hexagonal FeSe (P63/mmc): theory against experiment

### Lattice constant a
| source | value | notes |
|---|---|---|
| GGA-PBE | 3.827 Å | calculated |
| expt. | 3.637 Å | NiAs type |
| expt. | 3.64 Å | NiAs type |
| expt. | 3.61 Å | NiAs type |

### Formation energy
| source | value | notes |
|---|---|---|
| SevenNet-0 (machine-learned potential) | -0.103 eV/atom | calculated |
| GGA-PBEsol | -0.129 eV/atom | calculated |
| r2SCAN+rVV10 | -0.265 eV/atom | calculated |
| GGA-PBE | -0.087 eV/atom | calculated |
| r²SCAN | -0.259 eV/atom | calculated |
| expt. | -75 kJ/mol, or -0.39 eV/atom | formation enthalpy, NiAs type, 298 K |